We ran PBEsol on r²SCAN geometries on a substitutional Pt impurity at the Si site (PtSi) in IrSi (iridium silicide) in Pnma, No. 62 (remark: not checked against measurements) and found that its defect formation energy of dissolved Pt, chemical potentials fixed by bulk Pt and bulk Si is 3.00 eV.
We ran HSE06 on r²SCAN geometries on an extra Pd atom in hydrogenated amorphous silicon nitride (SiN:H) with 20% H (charge -1, Fermi level at mid-gap, mean over cells' lowest sites) (remark: not checked against measurements; the glass is a bond-switching model; the guest binds to a flaw of the glass in some cells) and found that its solution energy relative to a free palladium atom is -1.05 eV.
We ran rev-vdW-DF2 on r²SCAN+rVV10 geometries on one N2 molecule in glassy Y2Si2O7 (at one cell's lowest site, centred 2.6 Å from the nearest atom of the undisturbed glass, closest contact N to O 2.52 Å) (remark: not checked against measurements; a learned potential made the glass) and found that its E(host + dissolved gas) − E(host) − E(free gas) is 0.35 eV.
When C trapped at a vacancy in Au in Fm-3m (C next to 5 Au, including the vacancy's formation, C taken from diamond) is calculated with r2SCAN (remark: not checked against measurements), the solution energy without ZPE correction is 4.54 eV.
When Sb on W's site in WC in P-6m2 is calculated with optB86b-vdW on r²SCAN geometries (remark: not checked against measurements), the defect formation energy of dissolved Sb, chemical potentials fixed by bulk Sb and bulk W is 6.30 eV.
When a substitutional Sn impurity at the Nb site (SnNb) in NbC (niobium carbide) in Fm-3m, No. 225 is calculated with optB86b-vdW on r²SCAN geometries (remark: not checked against measurements), the defect formation energy of dissolved Sn, chemical potentials fixed by bulk Sn and bulk Nb is 5.47 eV.
We ran PBEsol on r²SCAN geometries on an extra Ge atom in amorphous TiO2 (charge +2, Fermi level at mid-gap, mean over cells' lowest sites) (remark: not checked against measurements; a learned potential made the glass) and found that its solution energy relative to bulk Ge is -1.58 eV and its solution energy relative to a free germanium atom is -5.73 eV.
We ran PBEsol on r²SCAN geometries on a substitutional Ir impurity at the N site (IrN) in Ta2N (tantalum nitride) in P-31m, No. 162 (the lowest of the inequivalent sites, rich limits set by the pure elements or spontaneous vacancies, ignoring other compounds) (remark: not checked against measurements) and found that its solution energy of Ir under Ta-rich conditions, relative to bulk Ir is 4.33 eV and its solution energy of Ir under N-rich conditions, relative to bulk Ir is 7.50 eV.
We ran RPBE on rescaled r²SCAN geometries on Cl trapped at a vacancy of Si in RhSi in Pnma (Cl next to 6 Rh and 2 Si, including the vacancy's formation, Cl taken from HCl with release of H2, removed Si referred to the pure element) (remark: not checked against measurements) and found that its solution energy without ZPE correction is 4.20 eV and its solution energy including r2SCAN zero-point energy is 4.20 eV.
When a substitutional Y impurity at the Nb site (YNb) in NbB2 (niobium boride) in P6/mmm, No. 191 is calculated with optB86b-vdW on r²SCAN geometries (remark: not checked against measurements), the defect formation energy of dissolved Y, chemical potentials fixed by bulk Y and bulk Nb is 0.07 eV.
When a substitutional Y impurity at the Al site (YAl) in Ti2AlN (titanium aluminum nitride) in P63/mmc, No. 194 is calculated with RPBE on r²SCAN geometries (remark: not checked against measurements), the defect formation energy of dissolved Y, chemical potentials fixed by bulk Y and bulk Al is 2.10 eV.
We ran r²SCAN+rVV10 on rescaled r²SCAN geometries on an interstitial C atom (C_i) in Ni2Al3 intermetallic in P-3m1, No. 164 (most stable site, C taken from CH4 with release of H2) (remark: not checked against measurements) and found that its solution energy without ZPE correction is 4.14 eV and its solution energy including r2SCAN zero-point energy is 3.58 eV.
We ran PBEsol on r²SCAN geometries on a substitutional Si impurity at the C site (SiC) in HfC (hafnium carbide) in Fm-3m, No. 225 (remark: not checked against measurements) and found that its solution energy of Si relative to bulk Si and diamond is 2.98 eV.
When an extra Ir atom in amorphous Al2SiO5 (charge +1, Fermi level at mid-gap, mean over cells' lowest sites) is calculated with PBEsol on r²SCAN geometries (remark: not checked against measurements; a learned potential made the glass), the solution energy relative to bulk Ir is 4.06 eV and the solution energy relative to a free iridium atom is -4.32 eV.
When an Nb atom dissolved interstitially in amorphous InGaZnO4 (charge +5, Fermi level at mid-gap, mean over cells' lowest sites) is calculated with r²SCAN+rVV10 on r²SCAN geometries (remark: not checked against measurements; a learned potential made the glass), the solution energy relative to bulk Nb is -6.77 eV and the solution energy relative to a free niobium atom is -13.53 eV.
When an Hf atom dissolved interstitially in amorphous W36Si14N50 (relaxed from the largest voids, mean over sites) is calculated with r2SCAN (remark: not checked against measurements; a learned potential made the glass; an estimate, as the glass settled further at some sites), the solution energy relative to bulk Hf is -2.79 eV.
We ran PBEsol on r²SCAN geometries on La on Si's site in NiSi in Pnma (rich limits set by the pure elements or spontaneous vacancies, ignoring other compounds) (remark: not checked against measurements; may not be converged with the cell's size) and found that its solution energy of La under Ni-rich conditions, relative to bulk La is 1.60 eV and its solution energy of La under Si-rich conditions, relative to bulk La is 2.78 eV.
We ran PBEsol on r²SCAN geometries on an Ti atom dissolved interstitially in amorphous Al2O3 (charge +2, Fermi level at mid-gap, mean over cells' lowest sites) (remark: not checked against measurements; a learned potential made the glass) and found that its solution energy relative to bulk Ti is -0.52 eV and its solution energy relative to a free titanium atom is -6.34 eV.
We ran RPBE on r²SCAN geometries on a substitutional Ir impurity at the Os site (IrOs) in OsAl intermetallic in Pm-3m, No. 221 (remark: not checked against measurements) and found that its defect formation energy of dissolved Ir, chemical potentials fixed by bulk Ir and bulk Os is -1.23 eV.
When the V_N–Cl complex in TiAlN2 (titanium aluminum nitride) in I41/amd, No. 141 (Cl next to 3 Al and 3 Ti and 2 N, including the vacancy's formation, Cl taken from Cl2 gas, removed N referred to the pure element) is calculated with PBEsol on rescaled r²SCAN geometries (remark: not checked against measurements), the solution energy without ZPE correction is 4.81 eV and the solution energy including r2SCAN zero-point energy is 4.86 eV.
When Be on Ti's site in TiSi2 in Fddd is calculated with RPBE on r²SCAN geometries (remark: not checked against measurements), the defect formation energy of dissolved Be, chemical potentials fixed by bulk Be and bulk Ti is 3.66 eV.
We ran r2SCAN on the V_Si–B complex in NbSi2 (niobium silicide) in P6222, No. 180 (B next to 7 Si and 5 Nb, including the vacancy's formation, B taken from B2H6 with release of H2, removed Si referred to the pure element) (remark: not checked against measurements) and found that its solution energy without ZPE correction is 1.78 eV and its zero-point-corrected energy of solution ΔE_sol is 1.39 eV.
When an Mo atom dissolved interstitially in amorphous Sc2O3 (charge +1, Fermi level at mid-gap, mean over cells' lowest sites) is calculated with r²SCAN+rVV10 on r²SCAN geometries (remark: not checked against measurements; a learned potential made the glass; charge or spin leaves the guest in some cells), the solution energy relative to bulk Mo is 2.37 eV and the solution energy relative to a free molybdenum atom is -3.62 eV.
When one Ar atom in glassy La2Si2O7 (at one cell's lowest site, centred 2.51 Å from the nearest atom of the undisturbed glass, closest contact Ar to O 2.65 Å) is calculated with r²SCAN on r²SCAN+rVV10 geometries (remark: not checked against measurements; a learned potential made the glass), the E(host + dissolved gas) − E(host) − E(free gas) is 0.94 eV.
We ran PBEsol on r²SCAN geometries on interstitial Rh in H-free amorphous SiOC at 9% C (charge +3, Fermi level at mid-gap, mean over cells' lowest sites) (remark: not checked against measurements; the glass is a bond-switching model) and found that its solution energy relative to bulk Rh is 8.64 eV and its solution energy relative to a free rhodium atom is 1.96 eV.
When the V_Mo–O complex in MoP (molybdenum phosphide) in P-6m2, No. 187 (O next to 2 Mo and 4 P, including the vacancy's formation, O taken from O2 gas, removed Mo referred to the pure element) is calculated with r²SCAN+rVV10 on rescaled r²SCAN geometries (remark: not checked against measurements), the solution energy without ZPE correction is 1.62 eV and the solution energy including r2SCAN zero-point energy is 1.64 eV.
We ran r2SCAN on In on N's site in Ti2N in P42/mnm (rich limits set by the pure elements or spontaneous vacancies, ignoring other compounds) (remark: not checked against measurements) and found that its solution energy of In under Ti-rich conditions, relative to bulk In is 5.83 eV and its solution energy of In under N-rich conditions, relative to bulk In is 10.24 eV.
We ran r2SCAN on a substitutional Mg impurity at the Ta site (MgTa) in TiTaN2 (titanium tantalum nitride) in I41/amd, No. 141 (an ordered alloy) (remark: not checked against measurements) and found that its defect formation energy of dissolved Mg, chemical potentials fixed by bulk Mg and bulk Ta is -0.98 eV.
We ran RPBE on r²SCAN geometries on an interstitial vanadium atom in Ta4N5 (tantalum nitride) in I4/m, No. 87 (remark: not checked against measurements) and found that its solution energy of V relative to bulk V is 0.54 eV.
When a substitutional Ta impurity at the Si site (TaSi) in Ni2Si (nickel silicide) in Pnma, No. 62 (rich limits set by the pure elements or spontaneous vacancies, ignoring other compounds) is calculated with RPBE on r²SCAN geometries (remark: not checked against measurements), the solution energy of Ta under Ni-rich conditions, relative to bulk Ta is 0.01 eV and the solution energy of Ta under Si-rich conditions, relative to bulk Ta is 1.55 eV.
We ran optB86b-vdW on r²SCAN geometries on Mn on W's site in W2N in I41/amd (remark: not checked against measurements; the host's order may not be its lowest) and found that its defect formation energy of dissolved Mn, chemical potentials fixed by bulk Mn and bulk W is -0.26 eV.
We ran optB86b-vdW on r²SCAN geometries on Be on Ta's site in Ta in P42/mnm (the lowest of the inequivalent sites) (remark: not checked against measurements) and found that its solution energy of Be relative to bulk Be is 0.38 eV.